Calculated properties

amorphous InGaZnO$_{4}$ (a-InGaZnO$_{4}$), O atom (bonded to 2 In, 1 Ga and 1 Zn; to 2 In and 1 Ga without the defect; 3.20 Å from the defect) at interstitial H (charge -1; as H on metal; nearest metals In at 1.8 Å, In at 1.9 Å, Ga at 3.1 Å, Ga at 3.2 Å and Zn at 3.4 Å) by LAK on r2SCAN geometries (remark: such values missed their lab check; a learned potential made the glass; usually not the lowest form at this charge; includes a lasting rearrangement of the glass) → quadrupole coupling C_Q of ¹⁷O 4.72 MHz